{"compound": "Hf₇PdN₈", "space_group": "Cm, no. 8", "system": "pair in the far arrangement", "method": "hybrid DFT (HSE06)", "remark": "doubtful: a label or description may not fit the structure that was computed", "density of states within about 0.4 eV of the Fermi level [states/eV per atom]": 0.179}